Task: estimate the PBEsol result for a (001) slab of α-Sr₂VO₄ (film 12.6 angstroms in thickness).
Answer: surface energy σ 0.68 J/m2

Q: What does PBE give for a sheet of Sn2Ge2SSe3 (Pm) (2 layers)?
A: The calculated Eg is 0.69 eV.

Q: What does PBEsol give for ZrTiCoSi₂ (I4̄m2, #119)?
A: The volume per atom is 15.0 Å3/atom.

Q: What does PBE+D3(BJ) give for a 2D form of TaWSe₄ (C2/m, #12) (1 monolayer)?
A: The energy of cleavage is 0.61 J/m2.

Task: estimate the SevenNet-0 (machine-learned potential) result for a neutral carbon-site vacancy in B1 TaC (32-site supercell, μ_C at the C-rich limit).
Answer: formation enthalpy 0.75 eV

Q: What does PBE give for TaVZr₂C₂N₂ (Pm, #6) (remark: doubtful: it includes the strain energy of another functional's geometry)?
A: The ΔH_mix relative to TaZrCN (P3m1) and VZrCN (P3m1) is 4.874 meV/atom.

Q: What does HSE06@PBE give for a (001) slab of MgSiO₃ (C2/m, #12) (film 11.1 angstroms in thickness)?
A: The calculated Eg is 4.32 eV.
When bulk MgSiO3 (enstatite, Pbca) is measured, the band gap is 8.8 eV (300 K, normal-incidence specular reflectance).

Q: What does PBE give for ordered Hf₀.₅Ti₀.₅O₂ (P2/c, #13)?
A: The lattice parameter a is 4.785 Å, the b-axis length is 5.621 Å, the lattice parameter c is 5.082 Å, the ρ is 7.061 g cm⁻³, the mean distance to the closest neighbouring atom is 1.941 Å and the lattice angle β of the conventional cell is 92.45 °.
In the lab, Hf0.5Ti0.5O2 (Pbcn) shows a density of 7.21 g/cm³.